DFT results

At the DFT-PBEsol level, In5Sn [C2/m] (+1.5% biaxial strain in the (010) plane, other dimensions held) shows a mean nearest-neighbour distance of 3.298 angstrom, a minimum first-shell coordination distance d_min of In of 3.295 angstrom and a longest In–neighbour distance in the first coordination sphere of 3.490 angstrom.
According to DFT-PBE, NbHfSiGe [Pmm2, orthorhombic] (cell parameters taken from HfVSiGe) has a mean nearest-neighbour distance of 2.613 angstrom and an average distance from the Nb site to its 12 nearest neighbors of 2.840 angstrom.
According to DFT-PBE, YAl2 [Fd-3m] (+1% biaxial strain in the (001) plane, other dimensions held) has a mean nearest-neighbour distance of 2.955 angstrom, a minimum first-shell coordination distance d_min of Al of 2.798 angstrom and a longest Al–neighbour distance in the first coordination sphere of 2.812 angstrom.
At the DFT (LDA) level, In₂Zn₂Na [I4/mmm, tetragonal] (cell parameters taken from NaZn₂Al₂) shows a mean nearest-neighbour distance of 2.669 angstrom and an average distance from the In site to its 5 nearest neighbors of 2.579 angstrom.
According to DFT-r2SCAN, TlSe-type InGaSe2 [I4/mcm] (+1.5% biaxial strain in the (110) plane, other dimensions held) has a mean nearest-neighbour distance of 2.635 angstrom, a minimum first-shell coordination distance d_min of Ga of 2.441 angstrom and a longest Ga–neighbour distance in the first coordination sphere of 2.444 angstrom.
According to DFT-PBE, a freestanding sheet of MoTiPdSe₆ (isotropic in-plane strain of +1.2%) has a mean nearest-neighbour distance of 2.532 angstrom, a thickness d from the bottommost to the topmost atom of 3.853 angstrom, a minimum first-shell coordination distance d_min of Pd of 2.472 angstrom and a longest Pd–neighbour distance in the first coordination sphere of 2.493 angstrom.
According to DFT-PBEsol, B1 silver monofluoride ((110) plane strained biaxially by +1%, remaining dimensions unchanged) has a mean nearest-neighbour distance of 2.452 angstrom, a minimum first-shell coordination distance d_min of F of 2.452 angstrom and a longest F–neighbour distance in the first coordination sphere of 2.464 angstrom.
At the DFT-PBEsol level, AlScB₂N₄ [Pm, monoclinic] (-3% strain along [001], no Poisson relaxation) shows a mean nearest-neighbour distance of 1.628 angstrom, a minimum first-shell coordination distance d_min of B of 1.489 angstrom and a longest B–neighbour distance in the first coordination sphere of 1.716 angstrom.